DFT results

Formula, Case, Theory, Remark, Adsorbate-induced VL shift vs. the surface before adsorption [eV]
"dimerized Si(100) (2×1) with a monolayer of H, one on each dimer atom", "reacted NiCp2 (inserted into a surface Si-Si bond), coverage 0.85 per nm²", r²SCAN on r²SCAN+rVV10 geometries, other products may be lower, -0.20